Computed values

HSE06 predicts that Tl₃HoSb₂Se₆ [C2/m] (remark: 4f levels left out) has a calculated lowest direct bandgap of 1.28 eV, a calculated band gap including spin-orbit coupling of 0.91 eV and a calculated minimum direct band gap with spin-orbit coupling of 1.13 eV. r2SCAN+rVV10 predicts that BaRh [R3̄m] has a per-atom electron population of the occupied Ba(5p) states of 6.0, an E_F-referenced center of mass of the occupied Ba 5p partial DOS of -13.70 eV, a per-atom electron population of the occupied Rh(4d) states of 8.5 and an E_F-referenced center of mass of the occupied Rh 4d partial DOS of -2.20 eV.